{"compound": "tetragonal BaTiO3", "space_group": "P4mm", "system": "Cu on Ti's site", "method": "DFT-HSE06", "remark": "further charges may be stable; By its imaginary polar vibration the perfect crystal would distort at 0 K, and these numbers are for the undistorted form", "zero phonon line (hole capture at charge -3) [eV]": 2.75, "relaxation energy (hole capture at charge -3) [eV]": 0.95, "mean phonon energy (hole capture at charge -3) [meV]": 73, "lower bound on the Huang Rhys factor (hole capture at charge -3)": 13.1, "classical barrier to nonradiative capture (hole capture at charge -3) [eV]": 0.86, "emission peak if radiative (hole capture at charge -3) [eV]": 1.81}
{"compound": "YAG (Y3Al5O12)", "space_group": "Ia-3d", "system": "Si on Al's site, site 24d at 0.38 0 0.25", "method": "DD-RSH-CAM", "remark": "further charges may be stable", "transition level above valence band (+1/0) [eV]": 7.35, "transition level below conduction band (+1/0) [eV]": 0.80, "transition level above valence band (0/-1) [eV]": 8.14, "transition level below conduction band (0/-1) [eV]": 0.01}
{"compound": "D019 Fe3Sn", "space_group": "P63/mmc", "system": "dilute Co solute", "method": "DFT-r2SCAN", "remark": "it replaces Fe", "heat of solution at saturation [eV]": 0.55, "change of volume [Å³ per solute atom]": -0.8, "solute moment [μB]": 1.9}
{"compound": "cubic BaLaRh4 intermetallic", "space_group": "F-43m", "system": "(110) slab, half a plane of Rh termination above BaLaRh2", "method": "DFT-r2SCAN", "surface energy [J/m²]": 1.30}
{"compound": "Li2ZnSiO4", "space_group": "P21/c", "system": "(021) surface, ending in 2 Li over 2 O", "method": "DFT-r2SCAN", "outer atoms move out from slab middle (Li) [Å]": -0.06}
{"compound": "tetragonal ordered AlSb0.5As0.5(100)", "space_group": "P-4m2", "system": "AlSb termination above AlAs, from the bulk band edges", "method": "r2SCAN+rVV10", "electron affinity [eV]": 4.24}
{"compound": "Pt2Al0.75In2.25", "space_group": "P-3m1", "system": "random solid solution", "method": "DFT-r2SCAN", "volume [Å³ per atom]": 19.2}
{"compound": "orthorhombic Be2Te7Cl6", "space_group": "Pnnm", "system": "oxygen incorporated on the chlorine sublattice, 8h site at (0.14, 0.15, 0.15)", "method": "r2SCAN+rVV10 with HSE06 band edges", "transition level above valence band (0/-1) [eV]": 0.69, "transition level below conduction band (0/-1) [eV]": 1.11}